First-principles data

formula, symmetry, case, theory, remark, result
CaNi2O5, Pmmn, -, N12, -, magnetization M 0.22 μB/atom
MgHgZn2Se4, I-4, -, DFT (PBEsol), -, computed E_g 0.85 eV
Cd5SSeTe3, P1, "Ga substituting for Cd (next to 1 S, 2 Se and 1 Te), 1 in 15", DFT-LDA, -, computed E_gap (HOMO-LUMO) 0.000 eV
Sc2S3, Fddd, "Nb_Sc (site 1 of 2), 1 of 16 replaced", DFT (r2SCAN), -, total spin moment per cell 2 μ_B; largest local spin magnetic moment μ_spin 1.070 μ_B
Zn3CdHg2S6, P1, -, DFT-LDA, -, directionally averaged hole effective mass (harmonic mean) 0.228 mₑ
GeBiTe3, P-31m, "freestanding sheet, 4-layer", HSE06+D3(BJ), -, computed E_g 1.00 eV
Ta6Nb6PdPt3, R3, -, DFT (PBEsol), -, mean density of states in a window of roughly ±0.4 eV centred on E_F 1.019 states/eV per atom; mixing energy relative to Ta3Nb3Pt2 and Ta3Nb3Pd2 in the R32 structure -0.082 meV atom⁻¹
Ni4Zn, -, "(110)-cut slab, thickness ≈ 12 Å, indexed as {210} in the underlying cubic cell, Co substituted for the outermost Ni", PBEsol+DMFT, -, highest long-lived on-site d-electron moment in the paramagnetic (PM) phase 1.709 μ_B; max. d-shell μ_inst 1.873 μ_B
La2Pt3InSi4, P-4m2, -, DFT (PBEsol), -, mean density of states in a window of roughly ±0.4 eV centred on E_F 0.313 states/eV per atom
MoZnInF6, P312, -, r2SCAN+rVV10, -, magnetization M 0.33 μB/atom
TaSiC2, Cm, "(010) surface, 4.9 Å film", DFT (PBEsol), -, surface energy γ 2.10 J/m2
Y2Ge3, Immm, "Y_i×, 25-atom host supercell", DFT (PBEsol), -, largest displacement magnitude among host-lattice atoms 2.726 Å
W6Ag, -, "(110)-cut slab, thickness ≈ 8 Å, indexed as {521} in the underlying cubic cell, Re substituted for the outermost W", hybrid DFT (HSE06), -, computed E_g 0.00 eV
TaNb5AsP5, P1, "neutral P vacancy (site 2 of 5), 48-atom cell, from the pure elements", hybrid DFT (HSE06), -, defect formation enthalpy ΔH_f 4.59 eV
FeCo5Au2N2, I4/mmm, -, DFT (PBEsol), -, mean density of states in a window of roughly ±0.4 eV centred on E_F 1.009 states/eV per atom; electron spin polarization in an energy window around E_F -61.93 %; largest local spin magnetic moment μ_spin 2.406 μ_B; MCA energy (positive for easy-axis anisotropy) -0.054 meV atom⁻¹; magnetocrystalline anisotropy energy density (positive for an easy axis) -0.799 MJ/m³; μ_orb of the most magnetic element 0.054 μ_B
Pt3AuB4, C222, -, DFT (r2SCAN), -, atomic volume 14.0 Å3/atom
LaRhPdGa2, I-4m2, "Zn_Ga, 1 of 10 replaced", DFT (r2SCAN), -, a-axis length 4.253 Å; unit-cell parameter c 10.55 Å; average nearest-neighbor distance at the 5-coordinate dopant site 2.547 Å; lattice volume change on a per-atom basis -0.188 %
PbCdSn2Te4(010) surface, C2/m, film thickness 8.8 Å, r2SCAN+rVV10, -, ionization potential (IP) 4.65 eV
Ti2TaNbN4, I4/mmm, "S_N (next to 1 Nb, 1 Ta and 4 Ti), 1 of 20 replaced", r2SCAN+SOC, doubtful: it includes the strain energy of another functional's geometry, substitution energy 2.33 eV
Ga2Al3As2Sb3, R3m, "(11-20) surface, 6.3 Å film", DFT (PBEsol), -, ionization potential (IP) 4.96 eV
Sc2TaNbO8, C2, -, hybrid DFT (HSE06), -, computed widest band gap in the vicinity of the Fermi level 5.025 eV; computed E_gap (HOMO-LUMO) 5.025 eV
K3Cl2I, P-3m1, -, DFT-LDA, -, average electron effective mass 0.40 mₑ
MnPt4Pd3, I4/mmm, -, hybrid DFT (HSE06), -, mean density of states in a window of roughly ±0.4 eV centred on E_F 0.558 states/eV per atom; electron spin polarization in an energy window around E_F -28.16 %; largest local spin magnetic moment μ_spin 4.357 μ_B
FePdNi(100) surface, I4mm, film thickness 3.9 Å, hybrid DFT (HSE06), -, mean density of states in a window of roughly ±0.2 eV centred on E_F 0.377 states/eV per atom; electron spin polarization in an energy window around E_F -30.24 %
Li2SrSe2, P-3m1, -, SG4, -, average electron effective mass 0.61 mₑ
La2YO3, P-3m1, "Y_La×, 24-atom host supercell", DFT (PBEsol), -, mean density of states in a window of roughly ±0.4 eV centred on E_F 0.416 states/eV per atom
Pd7SnP2, Fmmm, "(110) surface, 7.9 Å film", DFT (r2SCAN), -, surface energy γ 1.17 J/m2
YGe2TaO8, I-4, "Vac_Ge× (site 2 of 2), 24-atom host supercell", hybrid DFT (HSE06), -, computed widest band gap in the vicinity of the Fermi level 2.373 eV; computed E_gap (HOMO-LUMO) 2.373 eV; total spin moment per cell 4 μ_B; largest local spin magnetic moment μ_spin 0.715 μ_B
NiAg2Al4, I4mm, "Vac_Al× (next to 4 Ni), 35-atom host supercell, chemical potentials taken from the elemental phases", DFT-LDA, doubtful: it includes the strain energy of another functional's geometry, defect formation enthalpy ΔH_f 1.60 eV
Y2ScZr3N6(010) surface, C2/m, film thickness 9.8 Å, DFT-LDA, -, mean density of states in a window of roughly ±0.2 eV centred on E_F 0.445 states/eV per atom
InGa2S2Se, Cm, -, PET-OMat-S+D3(BJ) (machine-learned potential), -, G_H 13.55 GPa; Young's modulus (Voigt–Reuss–Hill average) 34.46 GPa; highest Γ-point phonon frequency of the simulation cell 328.8 1/cm; Hill-averaged Poisson ratio 0.271
HfNi2Si2(100) surface, P4/nmm, film thickness 5.5 Å, PET-OMat-S (machine-learned potential), -, surface energy γ 1.94 J/m2